Calculated properties

According to PBE+D3(BJ), a 2D sheet of CaI6Mg2 in #12 (1 layer) has an electron affinity χ of 2.75 eV.
According to HSE06@PBE, the (100) surface of HfZrO4 in Pmmn (7.1 Å film) has an ionization potential of 7.01 eV.